First-principles data

With MS1, we obtain for MgNi2Si3 (I4/mmm, #139) (remark: doubtful: it includes the strain energy of another functional's geometry) a ΔEf of -0.20 eV atom⁻¹.

Calculations on Cr4Zn2CS (P-3m1, #164) with DFT-HSE06 (remark: not the ground state; doubtful: the cell isn't fully relaxed) yield an electronic DOS in a window of about ±0.2 eV centered on the Fermi energy of 0.338 states/eV per atom, a spin polarization ratio near the Fermi energy of -3.11 % and a largest atomic spin magnetic moment of 3.425 Bohr magnetons.

Calculations on Y2SiCrO8 (I-4, #82) with DFT-HSE06 yield a ΔEf of -2.81 eV atom⁻¹.

Calculations on Ta4Ru2NiPdSn4 (I-4, #82) with DFT-r2SCAN yield an average electron effective mass of 0.65 mₑ.